Simulation summary

Q: What does PBE give for Hf at the La position (Hf_La) in B2 LaHg (on 1 of 16 sublattice sites)?
A: The lattice constant a is 3.888 Å, the mean distance from the doped site to its 8 nearest neighbours is 3.126 Å and the change in volume per atom is -1.953 %.

Task: estimate the r2SCAN+rVV10 result for Sb at the Mo position (Sb_Mo) in 2H-molybdenum diselenide (on 1 of 8 sublattice sites) (remark: doubtful: it includes the strain energy of another functional's geometry).
Answer: substitution energy 4.79 eV